CuInO [Pma2] by SevenNet-0 (machine-learned potential) → formation energy -0.54 eV/atom
ordered MoS1.25Se0.75 [Pm], Pm atomic arrangement with 35% mixed pairs by LDA → formation energy -0.94 eV/atom
InH2F [P4/mmm] by SCAN → formation energy -0.71 eV/atom
NbFeTe4 [Pm] by PBE (remark: doubtful: it includes the strain energy of another functional's geometry) → formation energy -0.25 eV/atom
GeZrO4 [R-3m] by rSCAN → formation energy -2.42 eV/atom
ordered NiGa0.4Al0.6 [P4/mmm] by PBE → formation energy -0.55 eV/atom
Sn2CuZnO6 [Cm] by MACE-MPA-0+D3(BJ) (machine-learned potential) (remark: doubtful: it relaxed to a cell whose proportions differ from the given one's by over 8%) → formation energy -1.49 eV/atom
ordered Ga0.75In0.25Sb [P3m1] by PBEsol → formation energy -0.09 eV/atom
ScTaO4 [P-4m2] by PBE → formation energy -3.03 eV/atom
HfRhGe [P-62m] by r2SCAN → formation energy -0.94 eV/atom
SnVSe2S2 [P3m1] by LDA (remark: doubtful: it includes the strain energy of another functional's geometry) → formation energy -0.53 eV/atom
cubic perovskite TiPbO3, relaxed from Pmmm by PBE → formation energy -2.27 eV/atom [experiment: TiPbO3 (tetragonal, P4mm): formation enthalpy = -1145.2 kJ/mol, or -2.3738 eV/atom (298 K)]